Simulation summary

formula & symmetry & case & functional & remark & theoretical E$_{g}$ (direct) [eV] \\
\hline
tetragonal CaLi$_{2}$O$_{4}$Si (100) surface & I$\bar{4}$2m & film 10.0 angstroms in thickness & DFT (PBEsol) & - & 3.942 \\
monoclinic ordered In$_{0.4}$Ga$_{0.4}$Al$_{0.2}$As & Cm & - & SCAN & - & 0.499 \\
Sb2Se2Te & R3m & - & hybrid DFT (HSE06) & doubtful: the step to a band edge, which was taken from another method's bands, may not hold here & 0.255 \\
WMoSTe3 & Pmc21 & - & HSE06@PBE & - & 1.267 \\